rhombohedral Cs<sub>2</sub>AgBr (R3m, no. 160)
functional: DFT (r2SCAN)
formation energy: -1.0 eV per atom

tetragonal Na<sub>2</sub>BaSrBi<sub>2</sub> (P-4m2, no. 115)
functional: r2SCAN+D3(BJ)
formation energy: -0.9 eV per atom